We ran r2SCAN+rVV10 on a metal-ferroelectric-metal stack of (111)-oriented Pca2_1 ZrO2 and Ir(111) electrodes at zero bias (6 cation planes thick, fcc Ir strained to fit the film, abrupt single-domain model, polarization counted from cubic fluorite, at the interface that the polarization points toward) (remark: not checked against measurements) and found that its areal density of contacts from the film's O to the electrode's Ir is 6.6 per nm², its shortest length of contacts from the film's O to the electrode's Ir is 2.03 Å, its mean length of contacts from the film's O to the electrode's Ir is 2.09 Å, its areal density of contacts from the film's Zr to the electrode's Ir is 28.4 per nm², its shortest length of contacts from the film's Zr to the electrode's Ir is 2.88 Å and its mean length of contacts from the film's Zr to the electrode's Ir is 3.29 Å.